DFT results

An O atom (bonded to 1 In and 2 Zn; 1.84 Å from the defect) at interstitial H (charge +1; as a hydroxyl; nearest metals Zn at 2.5 Å, Ga at 2.6 Å, Zn at 2.6 Å, In at 2.6 Å and In at 2.8 Å) in underdense amorphous InGaZnO4 of density 4.75 g/cm³ was studied in r2SCAN meta-GGA (remark: such values missed their lab check; a learned potential made the glass), where its ¹⁷O quadrupole coupling constant (C_Q) equals 3.44 MHz and its ηQ equals 0.69.
the tetragonal (P42/nmc) phase of HfO2 doped with Co on 3.12% of cation sites, with 1.56% of the O sites vacant for charge compensation (stress-free, one quasi-random Hf31CoO63 cell) was studied in r2SCAN+rVV10 (remark: this method missed its lab check), where its energy relative to the polar o-phase (Pca2_1) equals 60.1 meV per formula unit.
Within r2SCAN+rVV10//rev-vdW-DF2, SiH4 on the Si-terminated (10-12) surface of NbSi2 (remark: the same calculation in rev-vdW-DF2 missed its lab check; some starts fell apart, so it may be short-lived) is found to have an Ead (negative = bound) of -0.91 eV.
a single Cu adatom on Ag(1 ML, pseudomorphic)/W(110) was studied in transition-state theory on r2SCAN+rVV10 (remark: not checked against measurements; the clean slab's structure differs between functionals; the added element's arrangement is assumed; the prefactor is assumed, and may be tenfold off), where its Γex per path for adatom exchange with a surface atom at 25 °C equals 0.021 s⁻¹, its Γex per path for adatom exchange with a surface atom at 100 °C equals 14 s⁻¹, its Γex per path for adatom exchange with a surface atom at 250 °C equals 22000 s⁻¹ and its Γex per path for adatom exchange with a surface atom at 400 °C equals 1.4e+06 s⁻¹.